First-principles data

When the MnP-type NiSi(010) / 4 atomic planes of bcc Ta(110) / bcc W(110) junction (listed from the bottom up, matched at 3:11:12 surface cells, strained by up to 0.9%, each crystal's close-packed rows turned from the last one's by 7° then 29°) is calculated with RPBE (remark: the same calculation in r2SCAN missed its lab check; an idealized interface; a lower structure may exist), the work of adhesion (between the lower NiSi and the Ta) is 3.52 J/m² and the thermodynamic work of adhesion, Ta/upper W interface is 4.38 J/m^2.